Computed values

formula & space group & case & method & electron work function [eV] \\
\hline
Y2Ir3Si(20-25) surface & R-3m, no. 166 & - & DFT (r2SCAN) & 3.58 \\
YFe5B2 & Immm & (010) surface & DFT (r2SCAN) & 3.55 \\
Cs5Bi2 & Ibam & (121) surface & DFT (r2SCAN) & 1.81 \\
Hf6C(0001) surface & R-3, no. 148 & - & DFT (r2SCAN) & 4.42 \\